wurtzite gallium nitride [P63mc, no. 186], Cd–Cd defect pair (Cd_Ga–Cd_Ga), charge -1, spin 1/2, about Cs symmetry, nucleus: Cd with 4 N at 2.15 to 2.19 Å, part of the defect, 2.19 Å from the atom with the most spin, the lower in isotropic coupling's size of 2 such | DD-PBE0 on HSE06 geometries (remark: the isotropic part lacks core polarization) | ¹¹¹Cd isotropic hyperfine coupling constant: 237 MHz | axial part (A∥ − a_iso)/2 of the cadmium-111 hyperfine interaction: -25.6 MHz